{"compound": "N2H4* → NH2NH* + H*, Ru(0001), 1.3 chd nm⁻² precoverage", "system": "1.59 nm² cell, chd: 1,3-cyclohexadiene", "method": "harmonic transition-state theory on rev-vdW-DF2", "remark": "this method missed its lab check on clean surfaces' barriers; the search may have missed a lower arrangement of the layer; any barrier to entering the layer is left out", "log10 γ (reaction probability per gas-phase collision with the surface, no blocking by the layer, 300 °C)": 0.0}
{"compound": "ZrCl4 adsorbed on bare 4H-SiC(11-20)", "system": "coverage 0.93 per nm², intact", "method": "r2SCAN+rVV10", "shortest Cl-Si bond length between adsorbate and surface [Å]": 2.21, "shortest Zr-C bond length between adsorbate and surface [Å]": 2.18, "largest Δr(Zr–Cl) upon adsorption [Å]": 0.294}
{"compound": "CHCHO adsorbed on Rh(100)", "method": "rev-vdW-DF2", "minimum adsorbate–surface C–Rh distance [Å]": 2.00, "minimum adsorbate–surface O–Rh distance [Å]": 2.09, "C-H bond length of the adsorbed species [Å]": 1.10, "intramolecular C–C bond length of the adsorbed species [Å]": 1.41, "C-O bond length of the adsorbed species [Å]": 1.34}
{"compound": "indium gallium oxide (amorphous, 1 In per 5 Ga)", "system": "Ga atom (neighbours O at 1.85, 1.86 and 1.97 Å; H at 1.52 Å; nearest metal Ga at 2.99 Å; 1.52 Å from the defect) at interstitial H (charge -1; as H on metal; nearest metals Ga at 1.5 Å, Ga at 2.6 Å, Ga at 2.7 Å, In at 2.8 Å and Ga at 3.1 Å)", "method": "LAK on r2SCAN geometries", "remark": "such values missed their lab check; a learned potential made the glass; usually not the lowest form at this charge; includes a lasting rearrangement of the glass", "nuclear quadrupole coupling constant C_Q of ⁷¹Ga [MHz]": 36.2, "asymmetry parameter η of the electric field gradient tensor": 0.82}
{"compound": "InAl3As4", "space_group": "P-43m", "system": "Re on In's site, an ordered alloy", "method": "HSE06 hybrid DFT", "remark": "spin-orbit coupling matters here, and is left out; less sure for a partly filled d or f shell; a charge may not be stable", "trap level Et − Ev (+2/+1) [eV]": 0.17, "trap depth Ec − Et (+2/+1) [eV]": 1.98}
{"compound": "threefold-coordinated In atom (two As neighbors, one O neighbor, one dangling bond) near the HfO2/In-terminated InAs(001) interface", "system": "0.3 Å into the InAs from interface 1, the upper cation-terminated (001) face of InAs against HfO2, total charge 0, reaction: among the atoms of In• + HF, a step that breaks As-In and F-H and forms As-H", "method": "HISS", "remark": "one path at one site in one model; a more direct path may be much lower; not checked against measurements", "energy of the transition state with respect to the neutral dangling bond plus free HF [eV]": 0.46}
{"compound": "A-type lanthanum(III) oxide", "system": "F–Zr defect pair (F_O–Zr_La), charge +1, spin 1/2, on the O site with 6 La at a mean 2.73 Å, about C1 symmetry, nucleus: La with 7 O at 2.37 to 2.97 Å, 3.57 Å from the atom with the most spin", "method": "r2SCAN on HSE06 geometries", "N↑ − N↓ in the atom's Voronoi cell [electrons]": 0.070}
{"compound": "reaction in water of the OH⁻ anion with the silicon nitride model compound SiF3-NHSiH3 to break the Si–N bond", "system": "associative attack at 1 molar etchant, with 4 more water molecules included explicitly", "method": "ωB97M-V/C-PCM//B3LYP-D4", "remark": "this method missed its lab check", "Gibbs free energy of the reactant complex relative to the separated reactants at 25 °C [kJ mol⁻¹]": 5.5, "ΔG of the first intermediate (adduct) vs. separated reactants at 25 °C [kJ mol⁻¹]": -75.9, "relative free energy of the second transition structure (H transfer) at 25 °C, with the sum of the isolated reactants set to zero [kJ mol⁻¹]": -17.6, "second-intermediate free energy referenced to the free reactants (adduct, 25 °C) [kJ mol⁻¹]": -25.3, "ΔG(INT3, adduct) vs. separated reactants at 25 °C [kJ mol⁻¹]": -36.5, "free energy of the product complex with respect to the isolated reactants at 25 °C [kJ mol⁻¹]": -94.4}
{"compound": "zero-bias MIM junction of FE HfO2(001) (Pca2_1) with Mo(110) on both sides", "system": "8 cation planes thick, bcc Mo strained to fit the film, abrupt single-domain model, polarization counted from cubic fluorite, with 1/2 O added and 1/2 H added for each outermost cation at its top interface, polarized toward the top interface", "method": "PBEsol on r2SCAN+rVV10 geometries", "remark": "the same calculation in HSE06 missed its lab check", "electron Schottky barrier height with polarization pointing away from the interface [eV]": 1.58, "n-type Schottky barrier with polarisation pointing towards the interface [eV]": 1.49, "EF − EV at the interface that the polarisation points away from [eV]": 2.80, "hole Schottky barrier height with polarization pointing toward the interface [eV]": 2.88}
{"compound": "4H-SiC (P63mc) with N on 0.781% of the Si sites (3.8×10²⁰ cm⁻³)", "system": "periodic array of neutral dopants, site beside 4 C (quasi-cubic), at the undoped r2SCAN lattice, site symmetry m, no spin-orbit coupling", "method": "LAK on r2SCAN geometries", "remark": "not checked against measurements; another form is close in energy, and other methods may prefer it", "calculated N p in-gap level position (minority spin, mean) relative to the valence band maximum [eV]": 2.34, "calculated minority-spin N p gap-level bottom above the VBM [eV]": 2.16, "calculated upper edge of the minority-spin nitrogen p level in the band gap above the valence-band maximum [eV]": 2.43, "occupation of the in-gap N p level in the minority-spin channel [%]": 0.0, "N character of the minority-spin N p level in the band gap [%]": 26}
{"compound": "GeS2 in non-crystalline form", "system": "one HF molecule", "method": "r2SCAN on r2SCAN+rVV10 geometries", "remark": "not checked against measurements; a learned potential made the glass", "5-cell median of the bottleneck energy on the easiest permeation path through the glass, relative to the permeant in vacuum [eV]": 0.03, "median diffusion barrier over 5 cells (highest point on the lowest-barrier path through the glass, relative to the lowest-energy site) [eV]": 0.39}
{"compound": "gallium zinc oxide (amorphous, 1 Ga per 1 Zn)", "system": "Zn atom (bonded to 4 O at 1.91 to 2.09 Å), quenched structure 5, no defects", "method": "r2SCAN meta-GGA", "remark": "such values missed their lab check; a learned potential made the glass", "⁶⁷Zn quadrupolar coupling constant C_Q [MHz]": 22.7, "asymmetry parameter η of the electric field gradient tensor": 0.34}
{"compound": "one Nb atom on free-standing monolayer 1H-WSe2 with two neighbouring empty Se columns", "system": "at the transition state for passing through", "method": "r2SCAN+rVV10", "vertical distance from the sheet midplane [Å]": 0.87, "net Bader charge of Nb [e]": 0.82, "Hirshfeld spin moment of Nb [μB]": 0.27, "total magnetic moment [μB]": 1, "minimum Nb–W separation [Å]": 2.51, "minimum Nb–Se separation [Å]": 2.74}
{"compound": "BN (boron nitride)", "space_group": "F-43m, No. 216", "system": "Mg–H defect pair (Mg_B–H_i), charge -1, spin 1/2, about C3v symmetry, nucleus: B with 4 N at 1.51 to 1.61 Å and 1 H at 1.61 Å, 1.61 Å from the atom with the most spin, mean of 3 alike", "method": "HSE06 hybrid DFT", "remark": "this charge is never the stable one; in a test radical the isotropic part was over 25% off the all-electron value", "boron-11 hyperfine tensor eigenvalue closest to zero [MHz]": 0.28, "intermediate-magnitude principal value of the ¹¹B hyperfine tensor [MHz]": 0.54, "principal ¹¹B hyperfine coupling constant with the largest absolute value [MHz]": 7.00, "core spin-polarisation contribution to the ¹¹B Fermi contact term [MHz]": 1.77}
{"compound": "NH2 adsorbed on Pt(111)-(2×2)-O with 0.25 ML O in fcc hollows", "system": "adsorbed without dissociation, 0.94/nm²", "method": "r2SCAN+rVV10", "surface distortion energy [eV]": 0.72, "adsorbate deformation energy [eV]": 0.04, "E_int between the deformed adsorbate and surface [eV]": -3.06, "nonlocal correlation contribution to the adsorption energy (dispersion) [eV]": -0.16, "ΔE_ZPE on adsorption [eV]": 0.24, "top harmonic vibrational wavenumber of the adsorbate [1/cm]": 3536}
{"compound": "amorphous In-Zn oxide (In:Zn = 2:1)", "system": "In atom (bonded to 6 O; to 5 O without the defect; 2.70 Å from the defect) at interstitial H (charge +1; as a hydroxyl; nearest metals Zn at 2.3 Å, In at 2.6 Å, In at 2.7 Å, In at 2.7 Å and In at 2.8 Å)", "method": "HSE06 on r2SCAN geometries", "remark": "such values missed their lab check, which had only other elements; a learned potential made the glass; the structure isn't a minimum in HSE06", "C_Q (e²qQ/h) of ¹¹⁵In [MHz]": 257}